Calculated properties

an N vacancy near the interface of Al2O3 on GaN(0001), 3.5 Å into the GaN from interface 2, the N face, (000-1), of GaN against Al2O3, total charge +2, reaction: H in the N vacancy → the vacancy + H on a nearby anion; HISS + transition-state theory with a kT/h prefactor (remark: one path at one site in one model; not checked against measurements); order of magnitude, log10(k/s⁻¹), of the forward rate with zero-point vibrational energy correction at 125 °C -21.7; order of magnitude, log10(k/s⁻¹), of the forward rate with zero-point vibrational energy correction at 400 °C -7.3; common logarithm of the zero-point-corrected back-reaction rate in s⁻¹ at 125 °C -4.2; common logarithm of the zero-point-corrected back-reaction rate in s⁻¹ at 400 °C 3.0
uncovered (111) face of iridium, N atom (bonded to 2 C and Ta, and to Ir of the surface; one of 3 alike) of intact adsorbed Ta(NMe2)5, coverage = 0.98/nm2; PBEsol ΔSCF on r2SCAN+rVV10 geometries (remark: not checked against measurements; partly dissociated, with a bond stretched by over 18%); core-level N 1s binding-energy shift (relative to N bonded to 2 C and Ta in gaseous Ta(NMe2)5, a mean over 5 such atoms, after adding the adsorbate-free surface's work function) 1.30 eV